Calculated properties

| Crystal | Space group | System | Theory | Seebeck coefficient S at T = 600 K and doping concentration 1e+18 cm⁻³ [μV/K] | Seebeck coefficient S at T = 600 K and doping concentration 1e+19 cm⁻³ [μV/K] | Seebeck coefficient S at T = 600 K and doping concentration 1e+20 cm⁻³ [μV/K] | Seebeck coefficient S at T = 600 K and doping concentration 1e+21 cm⁻³ [μV/K] |
|---|---|---|---|---|---|---|---|
| PbBAsO5 | P31 | electrons | HSE06 with spin–orbit coupling | -663 | -465 | -269 | -90 |
| ZrBa6S8 | Fm-3m | n-type conduction | HSE06 with spin–orbit coupling | -635 | -437 | -244 | -85 |